Simulation summary

Sc4ZrRh (P4/mmm) by PBEsol => volume 21 Å³ per atom
TiRhCuGa (F-43m, #216) by HSE06 => volume 14 Å³ per atom